Calculated properties

hafnium zirconate (Pc), pair made of a substitutional aluminum impurity at the zirconium site and a substitutional aluminum impurity at the hafnium site, polar orthorhombic phase, Hf and Zr in alternate (001) planes, charge -1, spin 1/2, about C1 symmetry, nucleus: Al with 6 O at 1.85 to 1.99 Å, part of the defect, 1.99 Å from the atom with the most spin
functional: PBEsol on HSE06 geometries
remark: this charge is never the stable one
quadrupole coupling constant CQ(²⁷Al): -5.04 MHz
net unpaired spin inside the atomic Voronoi polyhedron: -0.007 electrons